Calculated properties

Within RPA@r2SCAN, LiGaSn2O6 (R3) is found to have an E_f of -2.02 eV atom⁻¹. Ru2B (Pnnm) was studied in OFR2, where its E_f equals 0.01 eV atom⁻¹. Within GGA-PBEsol, CdAu2SiS3Te (Cm, No. 8) is found to have an E_f of -0.25 eV atom⁻¹. MoW2TaP4 (P3m1, No. 156) was studied in optB86b-vdW, where its E_f equals -0.61 eV atom⁻¹. TiSc2Te4 (Cmmm, No. 65) was studied in GGA-PBEsol, where its E_f equals -1.04 eV atom⁻¹. Within HSE, FeMn3Lu2 (R-3m, No. 166) (remark: doubtful) is found to have an E_f of 0.10 eV atom⁻¹. PbCdAsSb (Cc, No. 9) was studied in r²SCAN, where its E_f equals -0.03 eV atom⁻¹. Cs3Au2I (Immm) was studied in r2SCAN+SOC, where its E_f equals -0.78 eV atom⁻¹. Rh2Mg2P (P4/mbm, No. 127) was studied in HSE, where its E_f equals -0.79 eV atom⁻¹. Within GGA-PBEsol, Cu2CsCl2I (P2_1/m, No. 11) is found to have an E_f of -0.96 eV atom⁻¹. Within r²SCAN, Sr3CaRh6Mg2 (R3m) is found to have an E_f of -0.32 eV atom⁻¹. MnW3 (Cmmm, No. 65) was studied in GGA-PBEsol, where its E_f equals 0.07 eV atom⁻¹. Within r²SCAN, Nb6SbAl (Pm-3, No. 200) is found to have an E_f of -0.29 eV atom⁻¹. Fe2SnI6 (C2/m, No. 12) was studied in r2SCAN+rVV10, where its E_f equals -0.63 eV atom⁻¹. Zn2RuSc2 (I4/mmm, No. 139) was studied in BEEF-vdW, where its E_f equals -0.44 eV atom⁻¹. Sn4RhIr (P4/mmm, No. 123) was studied in MS-B86bl, where its E_f equals -0.40 eV atom⁻¹.